Calculated properties

At the DFT (r2SCAN) level, a random alloy of Sr4Ir0.5Rh0.5O6 (R-3c) shows a mean sizes of spin moments in atomic spheres (Ir) of 0.70 μB, a mean sizes of spin moments in atomic spheres (Rh) of 0.19 μB and a mean sizes of spin moments in atomic spheres (O) of 0.06 μB.